Simulation summary

DFT-PBEsol run on Na₂NiO₂ (P2₁/m, No. 11) finished: energy per atom referenced to the P-3m1 structure = -281.2 meV per atom
MACE-MPA-0 (machine-learned potential) run on MnZnTe2 (P-4m2) (remark: not the ground state) finished: energy per atom referenced to the P-3m1 structure = -150.1 meV per atom
DFT-PBE run on zinc-blende SiSn finished: energy per atom referenced to the P-3m1 structure = -48.96 meV per atom